Calculated properties

MgInBr3 (space group Pnma), neutral Mg vacancy, 40-atom cell, from the pure elements
functional: vdW-DF3-opt1
remark: doubtful: it includes the strain energy of another functional's geometry
E_form: 3.81 eV

SrMg3Ag2 (space group P6/mmm, #191), neutral H interstitial (H(i)), 36-atom host supercell, chemical potentials taken from the elemental phases
functional: HSE06
remark: doubtful: it includes the strain energy of another functional's geometry
E_form: -0.40 eV

HfZr6N7 (space group C2/m), neutral N vacancy (site 3 of 4), 28-atom cell, from the pure elements
functional: r2SCAN
E_form: 3.53 eV

BaSr2AlO (space group Pmmm), neutral Sr vacancy, 30-atom cell, from the pure elements
functional: SevenNet-l3i5 (machine-learned potential)
E_form: 0.88 eV

ordered Sc2Hf0.5Ti0.5O5 (space group Cm, #8), neutral Ti-on-Sc antisite defect (Ti(Sc)) (site 2 of 4), 48-atom host supercell, chemical potentials taken from the elemental phases
functional: r2SCAN
E_form: 1.97 eV

MgHfNi4 (space group F-43m, #216), neutral Hf vacancy (V(Hf)), 24-atom host supercell, chemical potentials taken from the elemental phases
functional: mBEEF
remark: doubtful: it includes the strain energy of another functional's geometry
E_form: 2.98 eV

BaScAuS3 (space group Cmcm, #63), neutral S interstitial (S(i)), 36-atom host supercell, chemical potentials taken from the elemental phases
functional: r2SCAN
E_form: 1.04 eV

ordered Mg0.25Cd0.125Zn0.625O (space group R3m, #160), neutral Cd interstitial (Cd(i)), 48-atom host supercell, chemical potentials taken from the elemental phases
functional: LDA
remark: doubtful: it includes the strain energy of another functional's geometry
E_form: 2.92 eV

MnNi2Zn (space group P4/mmm, #123), neutral Ni-on-Mn antisite defect (Ni(Mn)), 32-atom host supercell, chemical potentials taken from the elemental phases
functional: r2SCAN
E_form: 0.96 eV

Ba4Sr5Ir (space group I4/mmm, #139), neutral Ir interstitial (Ir(i)), 30-atom host supercell, chemical potentials taken from the elemental phases
functional: r2SCAN
E_form: -0.39 eV

Ni8In2Bi (space group P4/mmm, #123), neutral In vacancy (V(In)), 44-atom host supercell, chemical potentials taken from the elemental phases
functional: PBEsol
E_form: 2.83 eV

Y5Ge3 (space group Fmmm, #69), neutral C interstitial (C(i)), Y-rich environment, 32 atoms per supercell
functional: PBEsol
E_form: 0.32 eV

Ta3W5 (space group Im-3m, #229), neutral N interstitial (N(i)), W-rich environment, 32 atoms per supercell
functional: PET-MAD-S 1.6 (machine-learned potential)
E_form: -0.84 eV

V3Co5 (space group Cmmm, #65), neutral Co-on-vanadium antisite defect (Co(V)) (next to 8 Co and 4 V), V-rich environment, 32 atoms per supercell
functional: SevenNet-0 (machine-learned potential)
E_form: 0.52 eV

Ru3Co3Ge2Si4 (space group Amm2, #38), neutral Co-on-Ru antisite defect (Co(Ru)) (next to 4 Co, 2 Ge, 2 Ru and 6 Si), 36-atom host supercell, chemical potentials taken from the elemental phases
functional: HSE06
remark: doubtful: it includes the strain energy of another functional's geometry
E_form: 0.84 eV

Sr3FeN3 (space group P63/m, #176), neutral Fe vacancy (V(Fe)), 28-atom host supercell, chemical potentials taken from the elemental phases
functional: HSE06
remark: doubtful: it includes the strain energy of another functional's geometry
E_form: 4.18 eV

ordered CaCuP0.5As0.5 (space group P-6m2, #187), neutral Cu-on-Ca antisite defect (Cu(Ca)), 24-atom host supercell, chemical potentials taken from the elemental phases
functional: PET-MAD-S 1.6 (machine-learned potential)
E_form: 3.83 eV

BaSbAsO6 (space group P312), neutral O vacancy, 27-atom cell, from the pure elements
functional: SevenNet-l3i5+D3(BJ) (machine-learned potential)
E_form: 3.18 eV

ordered In0.75Al0.25As (space group R-3m, #166), neutral Al-on-As antisite defect (Al(As)) (next to 6 In), 32-atom host supercell, chemical potentials taken from the elemental phases
functional: LDA
remark: doubtful: it includes the strain energy of another functional's geometry
E_form: 0.65 eV

TaMo2CN2 (space group P-6m2, #187), neutral Mo vacancy (V(Mo)), 24-atom host supercell, chemical potentials taken from the elemental phases
functional: r2SCAN+SOC
remark: doubtful: it includes the strain energy of another functional's geometry
E_form: 3.36 eV

HfSn3S6Se2 (space group Pm, #6), neutral Sn vacancy (V(Sn)) (next to 6 S), 24-atom host supercell, chemical potentials taken from the elemental phases
functional: rVV10
E_form: 2.93 eV

Sc4ZrO (space group P-1, #2), neutral Sc vacancy (V(Sc)) (14-fold site), 36-atom host supercell, chemical potentials taken from the elemental phases
functional: PET-OMat-S (machine-learned potential)
E_form: 1.97 eV

ordered Sr0.75Ca0.25FeO3 (space group Amm2, #38), neutral Sr vacancy (V(Sr)) (site 1 of 3), 40-atom host supercell, chemical potentials taken from the elemental phases
functional: r2SCAN
E_form: 8.87 eV

NbWIr2 (space group Pmmm, #47), neutral Nb vacancy (V(Nb)), 32-atom host supercell, chemical potentials taken from the elemental phases
functional: HSE06
remark: doubtful: it includes the strain energy of another functional's geometry
E_form: 4.31 eV

PdAuBi6 (space group R-3), neutral Bi-on-Au antisite, 32-atom cell, from the pure elements
functional: PET-OMAD-S (machine-learned potential)
E_form: 0.53 eV

Sc8Te (space group P-62m), neutral C interstitial, 27-atom cell, Te-rich
functional: PET-OMAD-S (machine-learned potential)
E_form: -1.18 eV

ordered Cd0.875Zn0.125Se (space group Cm, #8), neutral Se vacancy (V(Se)) (site 8 of 8), 32-atom host supercell, chemical potentials taken from the elemental phases
functional: PET-MAD-S 1.6+D3(BJ) (machine-learned potential)
E_form: 2.82 eV

ordered Sn0.25Ge0.75Te (space group R3m, #160), neutral Te-on-Ge antisite defect (Te(Ge)), 32-atom host supercell, chemical potentials taken from the elemental phases
functional: r2SCAN+rVV10+SOC
remark: doubtful: it includes the strain energy of another functional's geometry
E_form: 0.73 eV

Ca2Ni3AgSb4 (space group P-4m2, #115), neutral Ca vacancy (V(Ca)), 30-atom host supercell, chemical potentials taken from the elemental phases
functional: r2SCAN
E_form: 3.21 eV

La2Pd4GeAs3 (space group P-4m2, #115), neutral As interstitial (As(i)), 30-atom host supercell, chemical potentials taken from the elemental phases
functional: r2SCAN+SOC
remark: doubtful: it includes the strain energy of another functional's geometry
E_form: 2.42 eV

Nb4SnC2S (space group P-6m2, #187), neutral Sn vacancy (V(Sn)), 32-atom host supercell, chemical potentials taken from the elemental phases
functional: optB88-vdW
remark: doubtful: it includes the strain energy of another functional's geometry
E_form: 1.17 eV

MgLa2Ni3Sb4 (space group P-4m2, #115), neutral Ni-on-Sb antisite defect (Ni(Sb)) (site 3 of 3), 30-atom host supercell, chemical potentials taken from the elemental phases
functional: MACE-MPA-0 (machine-learned potential)
E_form: 1.70 eV